DFT results

- 2H polytype of MoSe2 (P63/mmc) with tantalum replacing 12.5% of the molybdenum (2.0×10²¹ dopant atoms per cm³), layered bulk, neutral dopants in a periodic supercell, undoped r2SCAN+rVV10 lattice parameters, without SOC: HSE06 on r²SCAN+rVV10 geometries (remark: this method missed its lab check) hole optical mass from rigid-band filling of the pure host to the same carrier concentration 0.971 m₀, unscreened plasma frequency ħω_p (rigid-band model of the undoped host, same hole density) 1.69 eV